Simulation summary

compound	symmetry	functional	result
Cs$_2$Cm$_2$O$_5$	#10	r2SCAN meta-GGA	theoretical band gap E$_g$ 0.00 eV
VPdGe$_2$	#11	r2SCAN meta-GGA	volumetric mass density 7.92 g/cc; E$_{compound}$ − E$_{competing}$ phases 128 meV/atom; cohesive energy 4.38 eV per atom; total DOS at the Fermi energy 0.27 per eV per atom
Sc$_3$NbO	#221	r2SCAN meta-GGA	volumetric mass density 4.66 g/cc; E$_{compound}$ − E$_{competing}$ phases 127 meV/atom; cohesive energy 5.43 eV per atom; total DOS at the Fermi energy 0.88 per eV per atom
HfTiMnNiSi$_2$	#11	r²SCAN+rVV10	net magnetic moment μ 0.00 μ_B/atom